First-principles data

a mean-field microkinetic model on r2SCAN+rVV10//rev-vdW-DF2 (worse than guessing on published processes) run on thermal ALD of Al3Ta on Al-terminated Al3Ta(110) from Ta((CH3)3CN)(N(CH3)2)3, then Al(CH3)2Cl, then H2, doses: 10 Pa for 2 s then 100 Pa for 10 s then 100 Pa for 10 s, with 5 s purges (remark: this model missed its lab check; growth from the precursor alone may be false; the model has no sink for the precursor's carbon, so any that stays limits growth; no growth of Al3Ta, with solid AlN favoured; that may be false, as this functional puts deposition too far uphill) finished: net Al loading per cycle at T = 200 °C = 0.00 atoms/nm², net Ta loading per cycle at T = 200 °C = 0.00 atoms/nm²
a mean-field microkinetic model on rev-vdW-DF2 (worse than guessing on published processes) run on thermal ALD of CoAl on Al/Co-terminated CoAl(110) from Co(EtCp)2, then Al(CH3)3, then H2, doses: 10 Pa for 2 s then 100 Pa for 10 s then 100 Pa for 10 s, with 5 s purges (remark: this model missed its lab check; the model has no sink for the precursor's carbon, so any that stays limits growth; no growth of CoAl; that may be false, as this functional puts deposition too far uphill; not yet steady) finished: net Al loading per cycle at T = 100 °C = 0.0092 atoms/nm², net Co loading per cycle at T = 100 °C = 0.00 atoms/nm²
a mean-field microkinetic model on rev-vdW-DF2 (worse than guessing on published processes) run on thermal ALD of NiAl on Al/Ni-terminated NiAl(110) using sequential pulses of Ni(iPr-dad)2, Al(CH3)3 and H2, doses: 10 Pa for 2 s then 100 Pa for 10 s then 100 Pa for 10 s, with 5 s purges, iPr-dad: 1,4-diisopropyl-1,4-diazabutadiene (remark: this model missed its lab check; the model has no sink for the precursor's carbon, so any that stays limits growth; no growth of NiAl, with solid AlN favoured; that may be false, as this functional puts deposition too far uphill; the co-reactant alone keeps depositing its own metal; not yet steady) finished: net Al loading per cycle at T = 300 °C = 0.064 atoms/nm², net Ni loading per cycle at T = 300 °C = 0.012 atoms/nm²
a mean-field microkinetic model on r2SCAN+rVV10//rev-vdW-DF2 (worse than guessing on published processes) run on thermal ALD sequence of Sc[MeC(NMe)2]3 and then AlH(CH3)2 for Al3Sc growth on (111)-oriented, Al/Sc-terminated Al3Sc, doses: 10 Pa for 2 s then 100 Pa for 10 s, with 5 s purges, Me-amd: N,N'-dimethylacetamidinate (remark: this model missed its lab check; the precursor already loosens a ligand as it lands; the model has no sink for the precursor's carbon, so any that stays limits growth; no growth of Al3Sc, with solid ScN favoured; that may be false, as this functional puts deposition too far uphill) finished: net Al loading per cycle at T = 100 °C = 0.00 atoms/nm², net Sc loading per cycle at T = 100 °C = 0.00 atoms/nm²
a mean-field microkinetic model on rev-vdW-DF2 (worse than guessing on published processes) run on RhAl deposition on RhAl(110) (Al/Rh termination) by thermal ALD with successive [RhCl(CO)2]2, AlCl3 and H2 exposures, doses: 10 Pa for 2 s then 100 Pa for 10 s then 100 Pa for 10 s, with 5 s purges (remark: this model missed its lab check; growth from the precursor alone may be false; the model has no sink for the precursor's carbon, so any that stays limits growth; unlimited, CVD-like growth from an endless supply of gas, off the film's composition) finished: net Al loading per cycle at T = 300 °C = 0.066 atoms/nm², net Rh loading per cycle at T = 300 °C = 9.3 atoms/nm², net Al loading per cycle at T = 400 °C = 0.00 atoms/nm², net Rh loading per cycle at T = 400 °C = 220 atoms/nm²
a mean-field microkinetic model on rev-vdW-DF2 (worse than guessing on published processes) run on thermal ALD recipe for Al3Ti on aluminum-terminated Al3Ti(110) with the dosing order Ti(N(CH3)2)4–Al(CH3)2Cl–H2, doses: 10 Pa for 2 s then 100 Pa for 10 s then 100 Pa for 10 s, with 5 s purges (remark: this model missed its lab check; the model has no sink for the precursor's carbon, so any that stays limits growth; saturation is unsure, as dense layers rebuild the surface; no growth of Al3Ti, with solid TiC favoured; that may be false, as this functional puts deposition too far uphill; not yet steady) finished: net Al loading per cycle at T = 100 °C = 0.00 atoms/nm², net Ti loading per cycle at T = 100 °C = 0.0059 atoms/nm²
a mean-field microkinetic model on r2SCAN+rVV10//rev-vdW-DF2 (worse than guessing on published processes) run on three-step thermal ALD of TiAl on aluminum-terminated γ-phase TiAl(110) with TiI4, Al(CH3)2Cl and H2 dosed in that order, doses: 10 Pa for 2 s then 100 Pa for 10 s then 100 Pa for 10 s, with 5 s purges (remark: this model missed its lab check; saturation is unsure, as dense layers rebuild the surface; the slab's lower magnetic state isn't used; no growth of TiAl, with solid TiC favoured; that may be false, as this functional puts deposition too far uphill; not yet steady; the outcome rests on a by-product's vapour pressure, which is very unsure) finished: net Al loading per cycle at T = 200 °C = 0.094 atoms/nm², net Ti loading per cycle at T = 200 °C = 0.00 atoms/nm²
a mean-field microkinetic model on r2SCAN+rVV10//rev-vdW-DF2 (worse than guessing on published processes) run on thermal ALD of IrAl on Al/Ir-terminated IrAl(110) from Ir(acac)(CO)2, then Al(CH3)3, doses: 10 Pa for 2 s then 100 Pa for 10 s, with 5 s purges, acac: acetylacetonate (remark: this model missed its lab check; growth from the precursor alone may be false; the model has no sink for the precursor's carbon, so any that stays limits growth; no growth of IrAl, with solid C favoured; that may be false, as this functional puts deposition too far uphill) finished: net Al loading per cycle at T = 200 °C = 0.00 atoms/nm², net Ir loading per cycle at T = 200 °C = 0.00 atoms/nm²
a mean-field microkinetic model on RPBE//rev-vdW-DF2 (worse than guessing on published processes) run on thermal ALD of CuAl2 on Al-terminated θ-CuAl2(001) from Cu(P(CH3)3)(acac), then AlCl3, then H2, doses: 10 Pa for 2 s then 100 Pa for 10 s then 100 Pa for 10 s, with 5 s purges, acac: acetylacetonate (remark: this model missed its lab check; the precursor already loosens a ligand as it lands; the model has no sink for the precursor's carbon, so any that stays limits growth; saturation is unsure, as dense layers rebuild the surface; no growth of CuAl2, with solid C favoured; that may be false, as this functional puts deposition too far uphill; not yet steady) finished: net Al loading per cycle at T = 200 °C = -0.062 atoms/nm², net Cu loading per cycle at T = 200 °C = -0.042 atoms/nm²
a mean-field microkinetic model on optB88-vdW//rev-vdW-DF2 (worse than guessing on published processes) run on thermal ALD of RuAl on Al-terminated RuAl(100) from Ru(C6H6)(chd), then Al(CH3)2Cl, then H2, doses: 10 Pa for 2 s then 100 Pa for 10 s then 100 Pa for 10 s, with 5 s purges, chd: 1,3-cyclohexadiene (remark: this model missed its lab check; growth from the precursor alone may be false; the model has no sink for the precursor's carbon, so any that stays limits growth; no growth of RuAl, with solid C favoured; that may be false, as this functional puts deposition too far uphill; not yet steady) finished: net Al loading per cycle at T = 100 °C = 0.00 atoms/nm², net Ru loading per cycle at T = 100 °C = 0.00 atoms/nm², net Al loading per cycle at T = 200 °C = 0.022 atoms/nm², net Ru loading per cycle at T = 200 °C = 0.00 atoms/nm², net Al loading per cycle at T = 400 °C = 0.011 atoms/nm², net Ru loading per cycle at T = 400 °C = 0.0052 atoms/nm²